We ran r2SCAN+rVV10 on Sn_4 supported on non-terminated Ge(100) with a p(2×2) buckled-dimer structure (lowest-energy non-flat-lying structure) and found that its shortest Sn-Sn distance within the cluster is 2.73 Å, its shortest distance to a surface Ge atom is 2.66 Å, its net Bader charge on the cluster is 0.47 e, its net Hirshfeld spin moment on the cluster is 0.0 μB and its adhesion energy against the free cluster frozen in this shape (positive if bound) is 5.15 eV.